DFT results

| Formula | Space group | Case | Theory | Remark | Result |
|---|---|---|---|---|---|
| Ni₃Si | Pm3̄m, No. 221 | diffusion of interstitial B | r2SCAN meta-GGA | not checked against measurements | migration energy for three-dimensional diffusion excluding zero-point energy 1.48 eV; ZPE-corrected migration barrier for 3D diffusion 1.44 eV |
| Re | P6₃/mmc, No. 194 | diffusion of interstitial H | r2SCAN+rVV10 on rescaled r2SCAN geometries | the same calculation in r2SCAN missed its lab check on activation energies | migration energy for three-dimensional diffusion excluding zero-point energy 0.74 eV; migration energy Em for three-dimensional diffusion including r2SCAN ZPE 0.81 eV |
| CNTi₂ | I4₁/amd, No. 141 | diffusion of interstitial H | RPBE on rescaled r2SCAN geometries | not checked against measurements | migration energy for three-dimensional diffusion excluding zero-point energy 0.53 eV; migration energy Em for three-dimensional diffusion including r2SCAN ZPE 0.39 eV |
| Rh | Fm3̄m, No. 225 | diffusion of interstitial N | PBEsol on rescaled r2SCAN geometries | the same calculation in r2SCAN missed its lab check on diffusivities | migration energy for three-dimensional diffusion excluding zero-point energy 1.42 eV; migration energy Em for three-dimensional diffusion including r2SCAN ZPE 1.42 eV |
| Ni₂Si | Pnma, No. 62 | diffusion of interstitial F | r2SCAN+rVV10 on rescaled r2SCAN geometries | not checked against measurements | migration energy for three-dimensional diffusion excluding zero-point energy 0.76 eV; migration energy Em for three-dimensional diffusion including r2SCAN ZPE 0.73 eV |
| Ir | Fm3̄m, No. 225 | diffusion of interstitial F | r2SCAN meta-GGA | not checked against measurements | migration energy for three-dimensional diffusion excluding zero-point energy 1.58 eV; ZPE-corrected migration barrier for 3D diffusion 1.55 eV |
| Ta | Im3̄m, No. 229 | diffusion of interstitial O | r2SCAN meta-GGA | this method missed its lab check on diffusivities | migration energy for three-dimensional diffusion excluding zero-point energy 1.05 eV; ZPE-corrected migration barrier for 3D diffusion 1.03 eV |
| AlOs | Pm3̄m, No. 221 | diffusion of interstitial B | r2SCAN meta-GGA | not checked against measurements | migration energy for three-dimensional diffusion excluding zero-point energy 1.82 eV; ZPE-corrected migration barrier for 3D diffusion 1.78 eV |
| RuSi | Pm3̄m, No. 221 | diffusion of interstitial Cl | r2SCAN meta-GGA | not checked against measurements; the small cell strains the interstitial, raising its energy; the small cell strains the saddle, raising its energy | migration energy for three-dimensional diffusion excluding zero-point energy 0.80 eV; ZPE-corrected migration barrier for 3D diffusion 0.80 eV |
| V | Im3̄m, No. 229 | diffusion of interstitial H | r2SCAN meta-GGA | this method missed its lab check on activation energies; run without spin, though r2SCAN would give the crystal moments | migration energy for three-dimensional diffusion excluding zero-point energy 0.10 eV; ZPE-corrected migration barrier for 3D diffusion 0.05 eV |
| Ru | P6₃/mmc, No. 194 | diffusion of interstitial P | r2SCAN+rVV10 on rescaled r2SCAN geometries | not checked against measurements; the small cell strains the interstitial, raising its energy; the small cell strains the saddle, raising its energy | migration energy for three-dimensional diffusion excluding zero-point energy 1.05 eV; migration energy Em for three-dimensional diffusion including r2SCAN ZPE 1.02 eV |
| AlSc | Pm3̄m, No. 221 | diffusion of interstitial Cl | RPBE on rescaled r2SCAN geometries | not checked against measurements | migration energy for three-dimensional diffusion excluding zero-point energy 1.16 eV; migration energy Em for three-dimensional diffusion including r2SCAN ZPE 1.14 eV |
| NTi | Fm3̄m, No. 225 | diffusion of interstitial F | RPBE on rescaled r2SCAN geometries | not checked against measurements | migration energy for three-dimensional diffusion excluding zero-point energy 0.96 eV; migration energy Em for three-dimensional diffusion including r2SCAN ZPE 0.93 eV |
| TaC | Fm-3m | Cl migration by the interstitial mechanism, at rest Cl takes a site of C and pushes that atom out | PBEsol on rescaled r2SCAN geometries | not checked against measurements; the small cell strains the interstitial, raising its energy; the small cell strains the saddle, raising its energy; a lower path may have been missed | migration energy for three-dimensional diffusion excluding zero-point energy 3.25 eV; migration energy Em for three-dimensional diffusion including r2SCAN ZPE 3.25 eV |
| W | Pm3̄n, No. 223 | diffusion of interstitial O | PBEsol on rescaled r2SCAN geometries | the same calculation in r2SCAN missed its lab check on diffusivities | migration energy for three-dimensional diffusion excluding zero-point energy 1.24 eV; migration energy Em for three-dimensional diffusion including r2SCAN ZPE 1.21 eV |
| Al₂Cu | I4/mcm, No. 140 | diffusion of interstitial S | r2SCAN meta-GGA | not checked against measurements | migration energy for three-dimensional diffusion excluding zero-point energy 2.14 eV; ZPE-corrected migration barrier for 3D diffusion 2.12 eV |